Crystal; Space group; Functional; Remark; Enthalpy of mixing ΔH_mix from the Pmmm end members HfSn2GeO8 and HfZr2GeO8 [meV per atom]
orthorhombic ordered Hf0.5Zr0.5Sn0.5Ge0.5O4; Pmmm, orthorhombic; GGA-PBE; doubtful: it includes the strain energy of another functional's geometry; 1.478